formula  system  theory  remark  result
a free-standing (110) film of 8 cation layers cut from monoclinic (P21/c) Hf0.5Zr0.5O2  Hf and Zr in alternate planes, with 3 HCl taken up on each face per 38 Å² cell  r2SCAN+rVV10  not checked against measurements; sensitive to the arrangement of H  magnitude of the difference between its faces' vacuum levels 0.14 eV; change in ionisation energy from the bare film (from the bulk band edge, mean of both faces) 2.69 eV
free-standing HfO2 slab (parent phase: tetragonal P42/nmc, orientation: (100), cation layers: 8)  hkl in the 3.6 × 3.6 × 5.2 Å cell setting, 4 H2O/37 Å² adsorbed on each face  LDA on r2SCAN+rVV10 geometries  not checked against measurements; it may have no barrier to the lower form; some molecules are loosely bound and turn easily; sensitive to the arrangement of H; only metastable  magnitude of the difference between its faces' vacuum levels 0.05 eV
freestanding rutile-type GeO2 (P42/mnm) nanosheet with (100) faces and a thickness of 6 cation layers  2×2 surface unit cell, area 51 Å², H2O adsorbed on both sides, 5 on each  r2SCAN on r2SCAN+rVV10 geometries  not checked against measurements; some molecules are loosely bound and turn easily; sensitive to the arrangement of H  magnitude of the difference between its faces' vacuum levels 0.02 eV
a free-standing (100) film of 6 cation layers cut from α-PbO2-type (Pbcn) TiO2  indexed on a 4.5 × 5.5 × 4.9 Å cell, with 1 H2O taken up on each face per 27 Å² cell  PBEsol on r2SCAN+rVV10 geometries  not checked against measurements; sensitive to the arrangement of H  magnitude of the difference between its faces' vacuum levels 0.00 eV
free-standing rock-salt (Fm-3m) AlN(100) slab with 8 cation layers  2×2 surface unit cell, area 32 Å², H2O adsorbed on both sides, 3 on each  r2SCAN on r2SCAN+rVV10 geometries  not checked against measurements; it may have no barrier to the lower form; sensitive to the arrangement of H; only metastable  magnitude of the difference between its faces' vacuum levels 0.00 eV
substrate-free ZrO2 film 7 cation layers thick, cut parallel to the (100) plane of the antipolar Pbca crystal  clean slab, indexed to a 10.1 × 5.3 × 5.1 Å bulk cell  HSE06 on r2SCAN+rVV10 geometries  not checked against measurements  magnitude of the difference between its faces' vacuum levels 0.16 eV
theta-Al2O3 (010) slab model (space group C2/m, 10 cation layers, no substrate)  hkl in the 11.8 × 2.9 × 5.6 Å cell setting, 6 H2O/64 Å² adsorbed on each face  PBEsol on r2SCAN+rVV10 geometries  not checked against measurements; sensitive to the arrangement of H  magnitude of the difference between its faces' vacuum levels 0.00 eV